{"formula": "SnCl4 adsorbed on α-cristobalite SiO2(101) with 2.4 OSiMe3 and 2.4 OH per nm²", "case": "coverage 0.61 per nm², intact", "xc": "r2SCAN+rVV10", "remark": "distant slab atoms move, so it may depend on the cell's size; one of several forms of this termination", "surface distortion energy [eV]": 0.39, "molecular deformation energy on adsorption [eV]": 0.40, "adsorbate-surface interaction energy relative to the deformed fragments [eV]": -1.40, "nonlocal dispersion contribution to the adsorption energy [eV]": -0.66, "ΔZPE_ads [eV]": 0.03, "highest-frequency harmonic mode of the adsorbate [1/cm]": 388}